* Pca2₁ ZrO$_{2}$ with 25% Sn on the cation sites, unstressed, disorder represented by a single Zr$_{24}$Sn$_{8}$O$_{64}$ quasirandom cell: r2SCAN+rVV10 (remark: not checked against measurements; uncertain, as one strain is very soft) Hill-averaged bulk modulus 110 GPa, Hill-averaged shear modulus 85 GPa
* low-density amorphous InGaZnO$_{4}$ (5.24 g/cm³), O atom (bonded to 3 In and 1 Zn; 3.88 Å from the defect) at interstitial H (charge +1; as a hydroxyl; nearest metals Ga at 2.4 Å, In at 2.6 Å, Zn at 3.2 Å, Zn at 3.4 Å and Ga at 3.8 Å): HSE06 on r2SCAN geometries (remark: such values missed their lab check; a learned potential made the glass; the structure isn't a minimum in HSE06) ¹⁷O C_Q 3.79 MHz
* monoclinic ZrO2(010) between TiN(001) electrodes with 5.5 more O per nm², O atom (bonded to 1 Ti at 2.01 Å and 3 Zr at 2.30 to 2.48 Å; 4.0 Å from the defect's centre; 2.1 Å into the monoclinic ZrO2(010) from the electrode's outer plane) at an O vacancy (2.0 Å into the monoclinic ZrO2(010) from the electrode's outer plane) in a stack: LAK ΔSCF on r2SCAN geometries (remark: atoms' shifts narrowly missed their lab check; one small model of the interface; includes a wider rearrangement of the stack; atoms move off their sites; the defect has rebonded away from its first site; the shift's zero is unsure by a few tenths of an eV) O 1s binding energy shift referenced to the average in defect-free monoclinic ZrO$_{2}$(010) at 3–5.5 Å from the metal -0.56 eV
* second intermediate in the aqueous cleavage of the Si-N bond of Si(SiH3)(NH2)2-NHSiH3 (a cluster model of silicon-rich nitride) by acid hydrolysis with H3O⁺, 3 further explicit waters, etchant at 1 mol/L, associative path; at this point: adduct: ωB97M-V/SMD//B3LYP-D4 Wiberg bond index of the Si–N bond to the leaving group 0.71, IAO charge on the central Si atom 1.37 e, leaving N atom charge (IAO) -1.13 e, new-bond Si–O Wiberg index 0.56
* α-cristobalite SiO2(101) with 4.9 single silanols per nm², band of the antisymmetric Mo-Cl stretch of Cl bonded to Mo (one mode per cell) at the reacting site before the step O-MoCl4* + H2O → O-MoCl3(OH)* + HCl (earlier: MoCl5 binds at O-H and loses Cl as HCl), 1.6 nm² cell: rev-vdW-DF2 (remark: not checked against measurements; less sure, as it couples to atoms that were held) surface-normal component of the infrared intensity per cell 1.4 km/mol
* C (Fd-3m), in shear on (111) along [11-2], other stresses relaxed: r²SCAN E$_{strain}$ at shear strain γ = 1.4% 1.8 meV atom⁻¹, E$_{strain}$ at shear strain γ = 3.5% 11.1 meV atom⁻¹, E$_{strain}$ at shear strain γ = 7% 43.4 meV atom⁻¹, E$_{strain}$ at shear strain γ = 10.5% 95.2 meV atom⁻¹, E$_{strain}$ at shear strain γ = 14% 164.7 meV atom⁻¹, E$_{strain}$ at shear strain γ = 17.5% 249.6 meV atom⁻¹
* clean NiSi(010) slab (Miller indices referred to the Pnma cell with b shortest), F atom (bonded to C) of intact adsorbed CF, coverage 0.89 × 10¹⁴ cm⁻²: PBEsol ΔSCF on r2SCAN+rVV10 geometries (remark: its lab check passed, but had no case like this; the thin slab distorts; the surface is metastable, as it has a lower form; a bond of the surface opens) F 1s BE (vs. E$_{F}$, one-point calibration to experiment) 685.12 eV
* gas-phase reaction cyclo[C(CH3)(SiCl3)CHCHCHCH] → MeCp + SiCl3: r2SCAN+rVV10//PBE0-D3(BJ) (remark: not checked against measurements) reaction enthalpy at 298 K 264.6 kJ mol⁻¹
* the gas-phase reaction SiH4 → SiH2 + H2: transition-state theory on CCSD(T)//PBE0-D3(BJ) with Lindemann falloff (remark: the same calculation in ωB97M-V missed its lab check on main-group rates) log10 k (s⁻¹) at 300 °C in 100 Pa N$_{2}$ -9.8
* gas-phase reaction MgCp2(OMe2) → MgCp2 + Me2O: r2SCAN-D4//PBE0-D3(BJ) (remark: not checked against measurements) bond dissociation enthalpy, ΔH_298 18.7 kJ mol⁻¹
* an isolated pair of neutral H and Re atoms, lowest electronic state found, relative to the separate atoms: scalar-relativistic Hartree-Fock (remark: not checked against measurements; lacks spin-orbit coupling, which matters here) interaction potential at an internuclear distance of 1 Å 9.222 eV, interaction potential at an internuclear distance of 1.1 Å 5.126 eV, interaction potential at an internuclear distance of 1.2 Å 2.536 eV, interaction potential at an internuclear distance of 1.3 Å 0.925 eV, interaction potential at an internuclear distance of 1.4 Å -0.042 eV
* bare Mo(110) slab, reaction Ru(tmm)(CO)3 → C7H5O3Ru* + H* (by C-H scission; Ru(tmm)(CO)3 = tricarbonyl(trimethylenemethane)ruthenium) at a full inhibitor layer of acetic acid (bound by AcOH → C2H3O* + O* + ½ H2; 3.9 per nm²), less one molecule per cell,, simulation cell cross-section 1.54 nm²: r2SCAN+rVV10 reacting C-H distance at the transition state 1.47 Å, reacting H-Mo distance at the transition state 1.79 Å, reacting C-Mo distance at the transition state 2.31 Å
* surface reaction HCHO_ads → CH$_{2}$_ads + O_ads on single-crystal Ru(0001): optB88-vdW//rev-vdW-DF2 (remark: the same calculation in rev-vdW-DF2 missed its lab check) intrinsic activation energy of the surface step, from the adsorbed reactant 0.82 eV, transition-state level on the energy profile, with the gas-phase reactant as zero -0.54 eV
* additional Cl atom in a-Ti$_{35}$Si$_{22}$N$_{43}$, averaged over structural models, excluding tunneling: RPBE + harmonic transition-state theory on rescaled r2SCAN geometries and vibrations (remark: not checked against measurements; a most stable site has a host atom moved to another place, and a lower one may have been missed; mostly host atoms move at a saddle, so the prefactor is poor; the glass itself settled at a site, which makes this unsure; the chain of hops may not join up in DFT; for H in metallic glasses such barriers are mostly above the measured ones; a learned potential made the glass; may be off by several orders of magnitude) log₁₀ D (D in m²/s) at 25 °C -65.3, log₁₀ D (D in m²/s) at 100 °C -53.6, log₁₀ D (D in m²/s) at 400 °C -32.8
* bare Cu(111) versus AlN(0001), with NH$_{2}$ on three in four of the top Al atoms and NH$_{3}$ on the rest, initial uptake of tetrakis(tert-butoxo)hafnium with no inhibitor, under 10 Pa of precursor: transition-state theory on optB88-vdW//r2SCAN+rVV10 (no better than guessing on published processes) (remark: r2SCAN+rVV10 missed its lab check on sticking probabilities; first steps on ideal surfaces, not a film's selectivity; the limits are for a further step that takes 1 s or no time; this approach missed its lab check on selectivity) lower limit of log10 of the uptake-rate ratio Cu(111)/AlN at 150 °C -0.5, lower limit of log10 of the uptake-rate ratio Cu(111)/AlN at 250 °C 4.5, lower limit of log10 of the uptake-rate ratio Cu(111)/AlN at 350 °C 2.4, upper end of the range of log10(rate on Cu(111) / rate on AlN) for uptake at 150 °C 7.3, upper end of the range of log10(rate on Cu(111) / rate on AlN) for uptake at 250 °C 7.5, upper end of the range of log10(rate on Cu(111) / rate on AlN) for uptake at 350 °C 6.8
* β-Si$_{3}$N$_{4}$, P$_{\mathrm{Si}}$-C$_{\mathrm{N}}$ associate, charge -1, spin 1/2, on the N site with 3 Si at a mean 1.74 Å, about Cs symmetry, nucleus: P with 1 C at 1.71 Å and 3 N at 1.73 to 1.82 Å, part of the defect and with the most spin: HSE (remark: this charge is never the stable one) net unpaired spin inside the atomic Voronoi polyhedron 0.401 electrons, PAW-sphere s spin population of the atom 0.127 electrons, PAW-sphere p spin population of the atom 0.143 electrons, d-projected spin magnetization within the atom's PAW sphere 0.036 electrons
* isolated neutral H–Zn atom pair, lowest potential curve found, separated-atom asymptote set to zero: scalar-relativistic MP2 (remark: not checked against measurements) interaction potential at an internuclear distance of 0.6 Å 36.53 eV, interaction potential at an internuclear distance of 0.7 Å 21.66 eV, interaction potential at an internuclear distance of 0.8 Å 12.82 eV, interaction potential at an internuclear distance of 0.9 Å 7.333 eV, interaction potential at an internuclear distance of 1 Å 3.899 eV, interaction potential at an internuclear distance of 1.1 Å 1.768 eV
* lateral H diffusion within the coincidence-lattice interface of Rh(111) on N-terminated TiN(111), surface cell ratio 16:13, misorientation 13.9°, ε1 = -0.4% and ε2 = -0.4% in TiN: RPBE (remark: the same calculation in r2SCAN missed its lab check; an idealized interface) activation energy Q for diffusion parallel to [$\bar{1}$01], incl. any defect formation 0.33 eV, activation energy Q for diffusion parallel to [1$\bar{2}$1], incl. any defect formation 0.33 eV, activation energy difference relative to bulk diffusion, along the easiest direction -0.04 eV, Q$_{gb}$ − Q$_{v}$ + E$_{seg}$ (minimum over directions, E$_{seg}$ < 0 for segregation) -0.08 eV
* unsupported (001) nanosheet comprising 2 cationic layers of t-HfO$_{2}$ (P42/nmc), indexed with a = 3.6 Å, b = 3.6 Å, c = 5.2 Å, slab cell relaxed in plane at fixed symmetry, per-area values normalized to the as-cut area, no adsorbates: LDA on r2SCAN+rVV10 geometries (remark: not checked against measurements; keeps its phase only while its symmetry is held) E$_{surf}$ (mean of both faces) 0.98 J/m², energy above the bulk monoclinic (P21/c) polymorph 891.6 meV per cation, absolute vacuum-level difference between the two surfaces 0.00 eV
* adsorbed molybdenum cluster of 6 atoms on clean RuO$_{2}$(110): GGA-PBEsol (remark: the slab's magnetism may be an artefact; the same calculation in r2SCAN+rVV10 missed its lab check; reactions weren't searched for, so a lower one may exist) energy of the configuration with broken surface bonds relative to the lowest-energy intact one -6.03 eV
* Ge dangling bond (backed by two Si and one Ge) with added F near the interface of SiO2 on relaxed Si0.25Ge0.75(001), z = 1.4 Å into Si$_{0.25}$Ge$_{0.75}$, with z = 0 at interface 1: r²SCAN (remark: one site in one model; the site was built around H, so may be tight; a lower structure may be missing; not checked against measurements) reaction energy ΔE of passivation by atom exchange with F$_{2}$ molecules, for a Fermi level in the middle of the Si$_{0.25}$Ge$_{0.75}$ band gap (ΔE < 0 if exothermic) -3.90 eV, passivation reaction energy (negative if exothermic) from HF, releasing 1/2 H2 (Fermi level at mid-gap of Si0.25Ge0.75) -1.08 eV
* surface reaction Nb(CH$_{3}$O)$_{5}$* + H* → Nb(CH$_{3}$O)$_{4}$* + CH$_{3}$OH* on the Si-terminated NbSi$_{2}$(10$\bar{1}$2) surface: optB88-vdW//rev-vdW-DF2 (remark: this method puts whole depositions too far uphill) surface reaction energy ΔE, each adsorbate in its own cell 0.82 eV
* Al/Ru-terminated RuAl(110) with one Ru atom 4.2 Å below the surface replaced by Cl: RPBE on rescaled rev-vdW-DF2 geometries (remark: the same calculation in rev-vdW-DF2 missed its lab check on pure metals) Cl_Ru defect formation energy with chemical potentials fixed by gas-phase HCl minus ½ H$_{2}$ for Cl and the elemental solid for Ru 3.85 eV
* Co(0001) (clean surface), P atom (in PH2; bonded to 2 H, and to 3 Co of the surface) of reacted PH3 (split into PH2 (on Co) and H (on Co)), coverage 1.19 × 10¹⁴ cm⁻²: RPBE ΔSCF on r2SCAN+rVV10 geometries (remark: not checked against measurements; other products may be lower) P 2p3/2 BE shift from P with 3 bonded H neighbors in PH$_{3}$ vapor (WF of the adsorbate-free surface added) -2.75 eV
* isolated neutral Si–Rh atom pair, lowest state found, V(r)/(Z_1Z_2e²/4πε_0r): scalar-relativistic r2SCAN (remark: not checked against measurements) screening function φ(0.5 Å) 0.0649, screening function φ(0.6 Å) 0.0444, screening function φ(0.7 Å) 0.0314, screening function φ(0.8 Å) 0.0224, screening function φ(0.9 Å) 0.0157, screening function φ(1 Å) 0.0106
* gas-phase reaction SbCl3(py) → SbCl3 + pyridine, py: pyridine: PBE0-D3(BJ) d(Sb-N) to the leaving ligand in the reactant 2.638 Å, summed Wiberg-Mayer bond order to the departing ligand 0.20, relaxed force constant of the cleaved bond, before cleavage 27 N/m, Q$_{Bader}$(L), L = leaving ligand, reactant geometry 0.08 e, electronic dissociation energy to unrelaxed fragments 62 kJ mol⁻¹
* gas-phase oxidative addition Ir(C2H4)Cp + NH3 → IrH(C2H4)(NH2)Cp: ωB97X-D3(BJ) d(N–H) of the broken bond in the product 2.32 Å, product Mayer bond order for the broken nitrogen–hydrogen bond 0.03, product Ir-N bond length (bond formed by the reaction) 2.07 Å, Mayer bond order of the product's new iridium–nitrogen bond 0.88, product Ir-H bond length (bond formed by the reaction) 1.57 Å, Mayer bond order of the product's new iridium–hydrogen bond 0.85
* amorphous InGaZnO_x (In/Ga/Zn molar ratio 1/3/6), Ga atom (neighbours O at 1.85, 1.88 and 1.92 Å; H at 1.56 Å; nearest metal Zn at 2.88 Å; 1.56 Å from the defect) at interstitial H (charge -1; as H on metal; nearest metals Ga at 1.6 Å, Zn at 2.1 Å, In at 2.7 Å, Zn at 3.2 Å and Ga at 3.3 Å): r2SCAN ΔSCF (remark: not checked against measurements; a learned potential made the glass; usually not the lowest form at this charge; includes a lasting rearrangement of the glass; without the cell's charged background, about 0.2 eV higher per unit of positive charge) core-electron binding energy shift ΔCEBE of Ga 2p from the Ga mean in the defect-free film 0.07 eV
* gaseous GeH3Ph, name: phenylgermane: binary-encounter-Bethe (BEB) theory on Hartree-Fock orbitals with an ωB97M-V threshold (remark: not checked against measurements) total electron-impact ionization cross section Q$_{ion}$(70 eV) 16.8 Å², total electron-impact ionization cross section Q$_{ion}$(100 eV) 16.1 Å², total electron-impact ionization cross section Q$_{ion}$(200 eV) 12.5 Å², total electron-impact ionization cross section Q$_{ion}$(500 eV) 7.24 Å², total electron-impact ionization cross section Q$_{ion}$(1000 eV) 4.36 Å²
* Ni(CH$_{3}$)Cl* + H* → NiCl* + CH$_{4}$* on NiAl(110) (Al/Ni termination): rev-vdW-DF2 (remark: this method missed its lab check; the saddle is only one stage's, and another may be higher; DFT didn't follow the whole path) reaction barrier referenced to the separately adsorbed reactants 0.40 eV
* reaction TiCl$_{3}$(NCO)⁺(g) → TiCl$_{3}$(g) + NCO⁺(g): ωB97M-V//ωB97X-D3(BJ) (remark: not checked against measurements) E$_{diss}$ at 0 K 4.49 eV
* zinc blende AlN co-doped with 12.5% Mg and 4.17% Mo on the cation sites, unstressed, disorder represented by a single Al$_{40}$Mg$_{6}$Mo$_{2}$N$_{48}$ quasirandom cell: LDA (remark: not checked against measurements) ΔE vs. wurtzite (B4) 50.2 meV per formula unit